| Compound | System | Method | Result |
|---|---|---|---|
| wurtzite GaN with B on 6.25% of the cation sites | stress-free, one quasi-random Ga45B3N48 cell, uniform polarization reversal through the layered hexagonal structure | DFT (r2SCAN) | spontaneous polarization (half the charge switched along c) 136.9 μC/cm² |
| wurtzite Al0.67Sc0.33N with Gd on 2.08% of the cation sites | stress-free, one quasi-random Al31Sc16GdN48 cell, uniform polarization reversal through the layered hexagonal structure | DFT-PBEsol | spontaneous polarization (half the charge switched along c) 106.9 μC/cm² |
| wurtzite GaN doped with 33.3% Sc on the cation sites | ε = +1% (biaxial), (0001) film, Ga$_{32}$Sc$_{16}$N$_{48}$ SQS supercell, collective wurtzite-to-wurtzite inversion via the layered-hexagonal geometry | DFT-PBEsol | spontaneous polarization (half the charge switched along c) 111.4 μC/cm² |
| wurtzite GaN doped with 16.7% Y on the cation sites | ε = -2% (biaxial), (0001) film, Ga$_{40}$Y$_8$N$_{48}$ SQS supercell, collective wurtzite-to-wurtzite inversion via the layered-hexagonal geometry | DFT-PBEsol | spontaneous polarization (half the charge switched along c) 130.0 μC/cm² |
| wurtzite Al$_{0.75}$Sc$_{0.25}$N doped with 8.33% B on the cation sites | ε = -3% (biaxial), (0001) film, Al$_{32}$Sc$_{12}$B$_4$N$_{48}$ SQS supercell, collective wurtzite-to-wurtzite inversion via the layered-hexagonal geometry | DFT-PBEsol | spontaneous polarization (half the charge switched along c) 136.3 μC/cm² |
| wurtzite AlN doped with 33.3% Gd on the cation sites | ε = -2% (biaxial), (0001) film, Al$_{32}$Gd$_{16}$N$_{48}$ SQS supercell, collective wurtzite-to-wurtzite inversion via the layered-hexagonal geometry | DFT (LDA) | spontaneous polarization (half the charge switched along c) 120.3 μC/cm² |
| wurtzite ZnO doped with 16.7% Mg on the cation sites | ε = -2% (biaxial), (0001) film, Zn$_{40}$Mg$_8$O$_{48}$ SQS supercell, collective wurtzite-to-wurtzite inversion via the layered-hexagonal geometry | r2SCAN+rVV10 | spontaneous polarization (half the charge switched along c) 93.1 μC/cm²; mean travel of the anions relative to the cations 1.367 Å; effective charge of an anion over its travel -1.95 e |
| wurtzite polymorph of GaN with 4.17 vacancies per 100 cation sites charge-balanced by 4.17 vacancies per 100 N sites | Ga$_{46}$N$_{46}$ cell relaxed to zero stress, spatially uniform P reversal passing through the layered hexagonal configuration | DFT (LDA) | spontaneous polarization (half the charge switched along c) 124.0 μC/cm² |
| wurtzite Al$_{0.75}$Sc$_{0.25}$N doped with 16.7% Ga on the cation sites | ε = -1% (biaxial), (0001) film, Al$_{28}$Sc$_{12}$Ga$_8$N$_{48}$ SQS supercell, collective wurtzite-to-wurtzite inversion via the layered-hexagonal geometry | r2SCAN+rVV10 | spontaneous polarization (half the charge switched along c) 124.7 μC/cm²; mean travel of the anions relative to the cations 1.185 Å; effective charge of an anion over its travel -2.96 e |
| wurtzite GaN doped with 16.7% Gd on the cation sites | ε = 0% (biaxial), (0001) film, Ga$_{40}$Gd$_8$N$_{48}$ SQS supercell, collective wurtzite-to-wurtzite inversion via the layered-hexagonal geometry | DFT (r2SCAN) | spontaneous polarization (half the charge switched along c) 120.3 μC/cm² |
| wurtzite GaN doped with 8.33% Gd on the cation sites | ε = 0% (biaxial), (0001) film, Ga$_{44}$Gd$_4$N$_{48}$ SQS supercell, collective wurtzite-to-wurtzite inversion via the layered-hexagonal geometry | DFT (LDA) | spontaneous polarization (half the charge switched along c) 129.5 μC/cm² |
| wurtzite AlN doped with 8.33% Gd on the cation sites | unstressed, one Al$_{44}$Gd$_4$N$_{48}$ SQS, uniform polarity inversion across the flat-layer hexagonal state | DFT-PBEsol | spontaneous polarization (half the charge switched along c) 126.2 μC/cm² |
| wurtzite Al$_{0.75}$Sc$_{0.25}$N doped with 16.7% Gd on the cation sites | unstressed, one Al$_{28}$Sc$_{12}$Gd$_8$N$_{48}$ SQS, uniform polarity inversion across the flat-layer hexagonal state | r2SCAN+rVV10 | spontaneous polarization (half the charge switched along c) 102.6 μC/cm²; mean travel of the anions relative to the cations 1.056 Å; effective charge of an anion over its travel -3.01 e |
| wurtzite AlN with Y on 16.7% of the cation sites | (0001) film at +2% biaxial strain, one quasi-random Al40Y8N48 cell, uniform polarization reversal through the layered hexagonal structure | DFT (r2SCAN) | spontaneous polarization (half the charge switched along c) 109.8 μC/cm² |
| wurtzite GaN carrying Mg on the cation sublattice at 4.17% site occupancy and O on the anion sublattice at 4.17% site occupancy | unstressed, one Ga$_{46}$Mg$_2$N$_{46}$O$_2$ SQS, uniform polarity inversion across the flat-layer hexagonal state | DFT (LDA) | spontaneous polarization (half the charge switched along c) 133.2 μC/cm² |
| wurtzite GaN doped with 25% Sc on the cation sites | ε = +1% (biaxial), (0001) film, Ga$_{36}$Sc$_{12}$N$_{48}$ SQS supercell, collective wurtzite-to-wurtzite inversion via the layered-hexagonal geometry | r2SCAN+rVV10 | spontaneous polarization (half the charge switched along c) 116.5 μC/cm²; mean travel of the anions relative to the cations 1.158 Å; effective charge of an anion over its travel -3.05 e |